Calculated properties

Within PBEsol, Ti3Ta2C4 (C2/m) (face: (3 1 -2), rich: C) is found to have a surface energy of the most stable (31−2) termination in the C-rich limit of 2.21 J m⁻² and a work function Φ of the lowest-energy (31−2) surface termination at the C-rich limit of 4.00 eV.